{"formula": "PtCoNi2Si2", "sg": "P4mm", "xc": "HSE06", "GH [GPa]": 75.64, "Young's modulus (Voigt–Reuss–Hill average) [GPa]": 204.5, "C11 [GPa]": 280.8, "C12 [GPa]": 210.3, "C13 [GPa]": 172.8, "C33 [GPa]": 407.6}
{"formula": "NaCaAsO4", "sg": "I-4", "xc": "SevenNet-l3i5 (machine-learned potential)", "GH [GPa]": 13.84, "Young's modulus (Voigt–Reuss–Hill average) [GPa]": 36.65, "C11 [GPa]": 44.40, "C12 [GPa]": 26.60, "C13 [GPa]": 27.64, "C33 [GPa]": 65.97}
{"formula": "AlBa2AsO6", "sg": "Fm-3m", "xc": "SevenNet-0 (machine-learned potential)", "GH [GPa]": 45.91, "Young's modulus (Voigt–Reuss–Hill average) [GPa]": 125.5, "C11 [GPa]": 163.5, "C12 [GPa]": 153.8, "C44 [GPa]": 130.6, "Poisson's ratio (Voigt–Reuss–Hill average)": 0.367}
{"formula": "KSeO4", "sg": "P-1", "xc": "PBE0", "GH [GPa]": 8.83, "Young's modulus (Voigt–Reuss–Hill average) [GPa]": 22.77, "highest Γ-point phonon frequency of the simulation cell [cm-1]": 988.0, "Poisson's ratio (Voigt–Reuss–Hill average)": 0.289, "longitudinal wave velocity of the polycrystalline aggregate [km s⁻¹]": 3.283, "polycrystalline transverse sound velocity [km s⁻¹]": 1.789}
{"formula": "Ba2CN2I2", "sg": "C2/m", "xc": "PET-OMAD-S (machine-learned potential)", "GH [GPa]": 8.12, "Young's modulus (Voigt–Reuss–Hill average) [GPa]": 22.26, "Poisson's ratio (Voigt–Reuss–Hill average)": 0.370, "longitudinal wave velocity of the polycrystalline aggregate [km s⁻¹]": 2.904, "polycrystalline transverse sound velocity [km s⁻¹]": 1.319, "Debye characteristic temperature from elastic data [K]": 144.3}
{"formula": "ZnCaGeS4", "sg": "I-4", "xc": "PET-OMat-S+D3(BJ) (machine-learned potential)", "GH [GPa]": 20.36, "Young's modulus (Voigt–Reuss–Hill average) [GPa]": 52.28, "C11 [GPa]": 76.50, "C12 [GPa]": 25.64, "C13 [GPa]": 31.54, "C33 [GPa]": 43.85}
{"formula": "NbSnHf2O8", "sg": "Cmm2", "xc": "PET-OMat-S (machine-learned potential)", "GH [GPa]": 89.08, "Young's modulus (Voigt–Reuss–Hill average) [GPa]": 230.3, "Poisson's ratio (Voigt–Reuss–Hill average)": 0.292, "longitudinal wave velocity of the polycrystalline aggregate [km s⁻¹]": 6.320, "polycrystalline transverse sound velocity [km s⁻¹]": 3.423, "Debye characteristic temperature from elastic data [K]": 487.7}
{"formula": "BaSb2O6", "sg": "P4/mmm", "xc": "MACE-MPA-0 (machine-learned potential)", "GH [GPa]": 76.67, "Young's modulus (Voigt–Reuss–Hill average) [GPa]": 193.6, "C11 [GPa]": 277.5, "C12 [GPa]": 43.62, "C13 [GPa]": 85.29, "C33 [GPa]": 238.2}
{"formula": "GaB4P4Sb", "sg": "Imm2", "xc": "PET-OMAD-S (machine-learned potential)", "GH [GPa]": 85.53, "Young's modulus (Voigt–Reuss–Hill average) [GPa]": 210.3, "Poisson's ratio (Voigt–Reuss–Hill average)": 0.229, "theoretical Vickers hardness (Hv, empirical model) [GPa]": 12.91, "longitudinal wave velocity of the polycrystalline aggregate [km s⁻¹]": 7.612, "polycrystalline transverse sound velocity [km s⁻¹]": 4.512}
{"formula": "Al4Cu2NiRu", "sg": "Pmmm", "xc": "SevenNet-l3i5 (machine-learned potential)", "GH [GPa]": 43.27, "Young's modulus (Voigt–Reuss–Hill average) [GPa]": 117.1, "Poisson's ratio (Voigt–Reuss–Hill average)": 0.353, "longitudinal wave velocity of the polycrystalline aggregate [km s⁻¹]": 5.523, "polycrystalline transverse sound velocity [km s⁻¹]": 2.634, "Debye characteristic temperature from elastic data [K]": 373.8}
{"formula": "PtCoMoTa", "sg": "Pmmm", "xc": "PET-OMat-S (machine-learned potential)", "GH [GPa]": 108.0, "Young's modulus (Voigt–Reuss–Hill average) [GPa]": 280.5, "Poisson's ratio (Voigt–Reuss–Hill average)": 0.298, "longitudinal wave velocity of the polycrystalline aggregate [km s⁻¹]": 5.020, "polycrystalline transverse sound velocity [km s⁻¹]": 2.692, "Debye characteristic temperature from elastic data [K]": 364.7}
{"formula": "Bi3Ga3Cd3SeS2", "sg": "Cm", "xc": "SevenNet-0 (machine-learned potential)", "GH [GPa]": 9.05, "Young's modulus (Voigt–Reuss–Hill average) [GPa]": 24.82, "Poisson's ratio (Voigt–Reuss–Hill average)": 0.371, "longitudinal wave velocity of the polycrystalline aggregate [km s⁻¹]": 2.727, "polycrystalline transverse sound velocity [km s⁻¹]": 1.235, "Debye characteristic temperature from elastic data [K]": 132.4}
{"formula": "W2Nb4C5Si", "sg": "P3m1", "xc": "PET-OMat-S (machine-learned potential)", "GH [GPa]": 123.5, "Young's modulus (Voigt–Reuss–Hill average) [GPa]": 321.0, "C11 [GPa]": 420.1, "C12 [GPa]": 183.6, "C13 [GPa]": 165.0, "C33 [GPa]": 543.9}
{"formula": "Y2SrF8", "sg": "C2/m", "xc": "PET-MAD-S 1.6 (machine-learned potential)", "GH [GPa]": 32.87, "Young's modulus (Voigt–Reuss–Hill average) [GPa]": 87.90, "Poisson's ratio (Voigt–Reuss–Hill average)": 0.337, "longitudinal wave velocity of the polycrystalline aggregate [km s⁻¹]": 5.297, "polycrystalline transverse sound velocity [km s⁻¹]": 2.626, "Debye characteristic temperature from elastic data [K]": 371.1}
{"formula": "PdV2", "sg": "P4/nmm", "xc": "PET-OMat-S (machine-learned potential)", "GH [GPa]": 44.55, "Young's modulus (Voigt–Reuss–Hill average) [GPa]": 123.1, "C11 [GPa]": 225.1, "C12 [GPa]": 151.6, "C13 [GPa]": 148.7, "C33 [GPa]": 211.9}
{"formula": "CdRbP", "sg": "P-6m2", "xc": "PBEsol", "GH [GPa]": 19.70, "Young's modulus (Voigt–Reuss–Hill average) [GPa]": 49.15, "C11 [GPa]": 92.60, "C12 [GPa]": 36.50, "C13 [GPa]": 7.53}
{"formula": "In2SiGeO7", "sg": "Imma", "xc": "PBEsol", "GH [GPa]": 92.86, "Young's modulus (Voigt–Reuss–Hill average) [GPa]": 245.1, "highest Γ-point phonon frequency of the simulation cell [cm-1]": 845.4, "Poisson's ratio (Voigt–Reuss–Hill average)": 0.320, "longitudinal wave velocity of the polycrystalline aggregate [km s⁻¹]": 7.274, "polycrystalline transverse sound velocity [km s⁻¹]": 3.744}
{"formula": "LiSbS2", "sg": "Pnma", "xc": "rVV10", "GH [GPa]": 14.47, "Young's modulus (Voigt–Reuss–Hill average) [GPa]": 37.98, "Poisson's ratio (Voigt–Reuss–Hill average)": 0.312, "longitudinal wave velocity of the polycrystalline aggregate [km s⁻¹]": 3.885, "polycrystalline transverse sound velocity [km s⁻¹]": 2.030}
{"formula": "PdRb2F3Br", "sg": "Amm2", "xc": "SevenNet-0 (machine-learned potential)", "GH [GPa]": 8.18, "Young's modulus (Voigt–Reuss–Hill average) [GPa]": 21.13, "Poisson's ratio (Voigt–Reuss–Hill average)": 0.291, "longitudinal wave velocity of the polycrystalline aggregate [km s⁻¹]": 2.631, "polycrystalline transverse sound velocity [km s⁻¹]": 1.428, "Debye characteristic temperature from elastic data [K]": 163.3}
{"formula": "PdSO4", "sg": "C2/c", "xc": "PET-OMAD-S (machine-learned potential)", "GH [GPa]": 16.52, "Young's modulus (Voigt–Reuss–Hill average) [GPa]": 40.98, "Poisson's ratio (Voigt–Reuss–Hill average)": 0.240, "longitudinal wave velocity of the polycrystalline aggregate [km s⁻¹]": 3.546, "polycrystalline transverse sound velocity [km s⁻¹]": 2.074, "Debye characteristic temperature from elastic data [K]": 280.2}
{"formula": "GaAg2BaGe", "sg": "I-4m2", "xc": "PET-MAD-S 1.6 (machine-learned potential)", "GH [GPa]": 18.99, "Young's modulus (Voigt–Reuss–Hill average) [GPa]": 50.79, "C11 [GPa]": 88.85, "C12 [GPa]": 22.93, "C13 [GPa]": 42.39, "C33 [GPa]": 75.08}
{"formula": "TiTaB2", "sg": "Amm2", "xc": "SevenNet-l3i5 (machine-learned potential)", "GH [GPa]": 142.1, "Young's modulus (Voigt–Reuss–Hill average) [GPa]": 352.5, "Poisson's ratio (Voigt–Reuss–Hill average)": 0.240, "longitudinal wave velocity of the polycrystalline aggregate [km s⁻¹]": 6.637, "polycrystalline transverse sound velocity [km s⁻¹]": 3.880, "Debye characteristic temperature from elastic data [K]": 575.8}
{"formula": "BaGe2Sn3", "sg": "P6/mmm", "xc": "SevenNet-0 (machine-learned potential)", "GH [GPa]": 8.46, "Young's modulus (Voigt–Reuss–Hill average) [GPa]": 23.71, "C11 [GPa]": 47.80, "C12 [GPa]": 33.03, "C13 [GPa]": 35.67, "C33 [GPa]": 63.77}
{"formula": "GaPt6Nb", "sg": "P4/mmm", "xc": "MACE-MPA-0 (machine-learned potential)", "GH [GPa]": 80.75, "Young's modulus (Voigt–Reuss–Hill average) [GPa]": 217.2, "C11 [GPa]": 332.5, "C12 [GPa]": 185.7, "C13 [GPa]": 189.5, "C33 [GPa]": 303.7}